With GGA-PBEsol, we obtain for a Se substitutional on S (Se_S) (5-fold site) in SnGe3S2Te2 (Pm) (substituted fraction x = 1/8) a calculated gap between filled and empty levels of 0.104 eV. Calculations on V substituting for Hf in Hf2MoO6 (C2/m) (12.5% V) with EV93 (remark: doubtful) yield a calculated gap between filled and empty levels of 0.000 eV. With HISS+SOC, we obtain for a neutral vacancy on the Te sublattice (V_Te) (3-fold site) in BiTeO4 (Cc) (24 atoms/cell) a calculated gap between filled and empty levels of 1.685 eV. With r²SCAN+rVV10, we obtain for N substituting for O (site 3 of 3) in Ca2NiWO6 (P21/c) (1 in 24) a calculated gap between filled and empty levels of 0.205 eV. With r²SCAN, we obtain for a neutral vacancy on the Si sublattice (V_Si) (site 4 of 6) in SnSi6Ge7 (Cm) (42 atoms/cell) a calculated gap between filled and empty levels of 0.000 eV. Calculations on In4GaAs2Sb3 (I-4m2) with TPSSh yield a calculated gap between filled and empty levels of 0.086 eV. Calculations on a Pt substitutional on W (Pt_W) in WO3 (Pm-3m) (25% Pt doping) with r²SCAN yield a calculated gap between filled and empty levels of 0.000 eV. With HSE, we obtain for a neutral F interstitial in AuAsO3 (C2/m) (30-atom cell) a calculated gap between filled and empty levels of 0.000 eV. Calculations on a Cs substitutional on Rb (Cs_Rb) in RbNa2Au3Bi2 (R-3m) (substituted fraction x = 1/4) with GGA-PBEsol yield a calculated gap between filled and empty levels of 0.000 eV. With HSE, we obtain for Ag substituting for Pb (site 2 of 3) in Pb6CdTe7 (I4/mmm) (1 in 12) a calculated gap between filled and empty levels of 0.000 eV. With RS-DDH, we obtain for a Ge substitutional on N (Ge_N) in ZnCN2 (C2) (substituted fraction x = 1/16) a calculated gap between filled and empty levels of 2.326 eV, a net spin moment of the cell of 1 μB and a largest spin moment on one atom of 0.120 μB. Calculations on an As substitutional on Se (As_Se) (4-fold site) in LaSe2 (C2/m) (substituted fraction x = 1/20) with HSE yield a calculated gap between filled and empty levels of 0.786 eV, a net spin moment of the cell of 1 μB and a largest spin moment on one atom of 0.341 μB. Calculations on As substituting for S (site 1 of 6) in Hf2S3Se (P3m1) (16.7% As) with rVV10 yield a calculated gap between filled and empty levels of 0.000 eV. Calculations on a Bi substitutional on S (Bi_S) (site 2 of 3) in Cd3Zn4S3Te4 (R3m) (substituted fraction x = 1/9) with HSE yield a calculated gap between filled and empty levels of 0.000 eV. Calculations on Sc3ZnN (Imma) with HSE yield a calculated gap between filled and empty levels of 0.000 eV. With HSE, we obtain for beta-FeB4O7 a calculated gap between filled and empty levels of 3.861 eV and a largest spin moment on one atom of 3.558 μB.